DFT results

According to r2SCAN meta-GGA, an In atom (neighbours O at 2.10, 2.10, 2.11, 2.16 and 2.45 Å; nearest metal In at 3.09 Å; 4.9 Å from the defect) at an O vacancy holding one H (charge 0; as H on metal; the missing O was bonded to 1 Ga and 2 Zn; nearest metals Zn at 1.6 Å, Zn at 2.0 Å, Ga at 2.3 Å, In at 3.1 Å and Ga at 3.4 Å) in a-In–Ga–Zn–O with cation ratio In:Ga:Zn = 5:1:3 (remark: not checked against measurements; a learned potential made the glass; it may ionize in a larger cell; this method's Ga and In couplings were 30 to 70% too small in two measured radicals; the isotropic part lacks core polarization; this form is never the stable one in HSE06) has an A_iso(¹¹⁵In) of 199 MHz, a smallest-magnitude eigenvalue of the In-115 hyperfine matrix of 191 MHz, a principal value of A(¹¹⁵In) with the second-largest magnitude of 193 MHz and a ¹¹⁵In hyperfine interaction along the principal axis of strongest coupling of 214 MHz.
At the r2SCAN meta-GGA level, an In atom (neighbours O at 2.09, 2.10, 2.11 and 2.18 Å; nearest metal In at 3.24 Å; 2.22 Å from the defect) with the most spin in its sphere at an O vacancy with one H 2.8 Å away (charge 0; as H on metal; the missing O was bonded to 1 Ga and 3 Zn; the metals nearest to the vacant site are Zn at 1.9 Å, In at 2.2 Å, Zn at 2.6 Å, Zn at 2.7 Å and Zn at 3.1 Å) in a-InGaZnO4 cooled at a rate of 3 × 10¹² K/s (remark: not checked against measurements; a learned potential made the glass; it may ionize in a larger cell; this method's Ga and In couplings were 30 to 70% too small in two measured radicals; the isotropic part lacks core polarization; this form is never the stable one in HSE06) shows an A_iso(¹¹⁵In) of 1696 MHz, a smallest-magnitude eigenvalue of the In-115 hyperfine matrix of 1652 MHz, a principal value of A(¹¹⁵In) with the second-largest magnitude of 1655 MHz and a ¹¹⁵In hyperfine interaction along the principal axis of strongest coupling of 1782 MHz.
At the HSE06 on r2SCAN geometries level, an In atom (neighbours O at 2.15, 2.20, 2.20, 2.25, 2.25 and 2.26 Å; nearest metal Zn at 2.99 Å; 5.7 Å from the defect) at an O vacancy holding one H (charge 0; as H on metal; the missing O was bonded to 2 In and 1 Zn; nearest metals Zn at 1.9 Å, In at 2.1 Å, In at 2.9 Å, In at 3.2 Å and In at 3.4 Å) in amorphous In-Zn-O with In:Zn = 1:1 (remark: not checked against measurements; a learned potential made the glass; it may ionize in a larger cell; this method's Ga and In couplings were 30 to 70% too small in two measured radicals; the isotropic part lacks core polarization; this form is never the stable one in HSE06) shows an A_iso(¹¹⁵In) of 69.4 MHz, a smallest-magnitude eigenvalue of the In-115 hyperfine matrix of 68.6 MHz, a principal value of A(¹¹⁵In) with the second-largest magnitude of 68.9 MHz and a ¹¹⁵In hyperfine interaction along the principal axis of strongest coupling of 70.6 MHz.
According to r2SCAN meta-GGA, an In atom (neighbours O at 2.10, 2.11, 2.12, 2.14 and 2.36 Å; nearest metal Ga at 3.22 Å; 4.22 Å from the defect) at an O vacancy with one H 3.6 Å away (charge 0; as H on metal; the missing O was bonded to 1 In, 1 Ga and 2 Zn; the metals nearest to the vacant site are In at 2.0 Å, In at 2.0 Å, Zn at 2.1 Å, Ga at 2.6 Å and Zn at 3.3 Å) in a-In–Ga–Zn–O with cation ratio In:Ga:Zn = 1:1:2 (remark: not checked against measurements; a learned potential made the glass; it may ionize in a larger cell; this method's Ga and In couplings were 30 to 70% too small in two measured radicals; the isotropic part lacks core polarization; this form is never the stable one in HSE06) has an A_iso(¹¹⁵In) of 173 MHz, a smallest-magnitude eigenvalue of the In-115 hyperfine matrix of 171 MHz, a principal value of A(¹¹⁵In) with the second-largest magnitude of 172 MHz and a ¹¹⁵In hyperfine interaction along the principal axis of strongest coupling of 177 MHz.
According to HSE06 on r2SCAN geometries, an In atom (neighbours O at 2.13, 2.22, 2.22 and 2.25 Å; H at 1.95 Å; nearest metal Zn at 3.15 Å; 1.95 Å from the defect) at an O vacancy with one H 3.6 Å away (charge 0; as H on metal; the missing O was bonded to 2 In and 2 Zn; the metals nearest to the vacant site are In at 1.9 Å, In at 2.2 Å, Zn at 2.3 Å, Zn at 2.5 Å and In at 3.5 Å) in a-In–Ga–Zn–O with cation ratio In:Ga:Zn = 1:1:4 (remark: not checked against measurements; a learned potential made the glass; it may ionize in a larger cell; this method's Ga and In couplings were 30 to 70% too small in two measured radicals; the isotropic part lacks core polarization; this form is never the stable one in HSE06) has an A_iso(¹¹⁵In) of 1090 MHz, a smallest-magnitude eigenvalue of the In-115 hyperfine matrix of 1035 MHz, a principal value of A(¹¹⁵In) with the second-largest magnitude of 1037 MHz and a ¹¹⁵In hyperfine interaction along the principal axis of strongest coupling of 1198 MHz.
According to HSE06 on r2SCAN geometries, an In atom (neighbours O at 2.09, 2.15, 2.21, 2.22, 2.24 and 2.63 Å; nearest metal Zn at 3.13 Å; 5.18 Å from the defect) at an O vacancy holding one H (charge 0; as H on metal; the missing O was bonded to 1 In, 1 Ga and 2 Zn; nearest metals Ga at 1.6 Å, In at 2.0 Å, Zn at 2.6 Å, Zn at 2.7 Å and Zn at 2.7 Å) in a-In–Ga–Zn–O with cation ratio In:Ga:Zn = 5:1:6 (remark: not checked against measurements; a learned potential made the glass; it may ionize in a larger cell; this method's Ga and In couplings were 30 to 70% too small in two measured radicals; the isotropic part lacks core polarization; this form is never the stable one in HSE06) has an A_iso(¹¹⁵In) of 135 MHz, a smallest-magnitude eigenvalue of the In-115 hyperfine matrix of 132 MHz, a principal value of A(¹¹⁵In) with the second-largest magnitude of 132 MHz and a ¹¹⁵In hyperfine interaction along the principal axis of strongest coupling of 141 MHz.
According to LAK on r2SCAN geometries, an In atom (neighbours O at 2.05, 2.07, 2.18 and 2.29 Å; nearest metal Zn at 3.18 Å; 2.23 Å from the defect) with the most spin in its sphere at an O vacancy with one H 3.4 Å away (charge 0; as H on metal; the missing O was bonded to 2 In and 2 Ga; the metals nearest to the vacant site are In at 2.2 Å, In at 2.3 Å, Zn at 2.4 Å, In at 2.7 Å and Ga at 3.2 Å) in amorphous In-Ga-Zn oxide (In:Ga:Zn = 2:3:1) (remark: not checked against measurements; a learned potential made the glass; the isotropic part lacks core polarization; this form is never the stable one in HSE06) has an A_iso(¹¹⁵In) of 2564 MHz, a smallest-magnitude eigenvalue of the In-115 hyperfine matrix of 2503 MHz, a principal value of A(¹¹⁵In) with the second-largest magnitude of 2508 MHz and a ¹¹⁵In hyperfine interaction along the principal axis of strongest coupling of 2681 MHz.
At the LAK on r2SCAN geometries level, an In atom (neighbours O at 2.05, 2.06 and 2.08 Å; nearest metal In at 3.19 Å; 1.56 Å from the defect) with the most spin in its sphere at an O vacancy with one H 3.4 Å away (charge 0; as H on metal; the missing O was bonded to 3 In and 1 Ga; the metals nearest to the vacant site are In at 1.6 Å, Ga at 2.2 Å, In at 2.3 Å, In at 3.3 Å and Ga at 3.6 Å) in amorphous In-Ga-O with In:Ga = 1:1 (remark: not checked against measurements; a learned potential made the glass; the isotropic part lacks core polarization; this form is never the stable one in HSE06) shows an A_iso(¹¹⁵In) of 3383 MHz, a smallest-magnitude eigenvalue of the In-115 hyperfine matrix of 3277 MHz, a principal value of A(¹¹⁵In) with the second-largest magnitude of 3278 MHz and a ¹¹⁵In hyperfine interaction along the principal axis of strongest coupling of 3593 MHz.